Computed values

free-standing (100) slab of polar orthorhombic (Pca21) ZrO2 with 6 cation layers, polar c axis, coverage of 1 NH3 per 26 Å² on each face by HSE06 on r2SCAN+rVV10 geometries (remark: not checked against measurements; the bare film is only metastable) → ΔE_ads per NH3 vs. the bare slab (exothermic if negative) -0.899 eV
free-standing (011) slab of polar orthorhombic (Pca21) HfO2 with 8 cation layers, polar axis ∥ c, 1 O removed and 1 NH put in instead at each surface of a 37 Å² cell by HSE06 on r2SCAN+rVV10 geometries (remark: not checked against measurements; includes the effect of the field from its faces' net charge; the bare film is only metastable; it may have no barrier to the lower form; only metastable) → energy of reaction of the bare film with NH3 to release H2O, per O replaced by NH (exothermic if negative) 0.974 eV